First-principles data

| formula | space group | method | result |
|---|---|---|---|
| BaCaTh10P12 | P63/mmc | r²SCAN | net magnetization 0.00 Bohr magnetons per atom |
| KNaNi2Rh2AlSi3 | P4mm | r2SCAN+rVV10 | formation energy from the elements -0.47 eV atom⁻¹ |